DFT results

| Compound | Symmetry | System | Method | Remark | Result |
|---|---|---|---|---|---|
| ordered GeSe0.5S0.5 | P4/mmm | - | DFT-PBE | without LO-TO splitting | top optical phonon 125 cm⁻¹ |
| FeCoPtNi | Pmmm | +1% biaxial strain in the (001) plane | DFT-PBE | - | lattice constant a 3.679 Å; lattice constant b 3.701 Å; lattice constant c 3.711 Å; density 12.11 g/cm³; mean distance to the nearest neighbour 2.609 Å; shortest distance from Co to its first shell of neighbours 2.609 Å |
| AlGaO3 | R-3 | (0001)-plane biaxial strain: +1.6% | PET-MAD-S 1.6+D3(BJ) (machine-learned potential) | without LO-TO splitting | top optical phonon 705 cm⁻¹ |
| ilmenite BiNaO3 | - | - | GLLB-SC | - | mean electron mass 0.52 electron masses |
| AlScCu2O4 | P-3m1 | - | DFT (r2SCAN) | - | volume 11 Å³ per atom |
| Ga7P5As2 | R3m | - | DFT-PBE | - | energy of formation -0.4 eV per atom |
| CdCaF4 | P4/mmm | (100)-plane biaxial strain: -0.8% | revPBE | - | hole mass (harmonic mean over directions) 2.005 m_e |
| BiNaO2 | P4mm | - | GW (G0W0@PBE) | - | computed smallest direct gap 2.287 eV |
| ordered AuCl0.5I0.5 | P4mm | - | rev-vdW-DF2 | without LO-TO splitting | top optical phonon 181 cm⁻¹ |
| ordered MoS0.75Te1.25 | Pm | - | PET-OMAD-S+D3(BJ) (machine-learned potential) | - | volume 21 Å³ per atom |
| HgZn2SeTe2 | P3m1 | - | DFT-PBE | doubtful: it includes the strain energy of another functional's geometry | energy of formation -0.4 eV per atom |
| InAu2 | P63/mmc | - | MACE-MPA-0 (machine-learned potential) | without LO-TO splitting | top optical phonon 135 cm⁻¹ |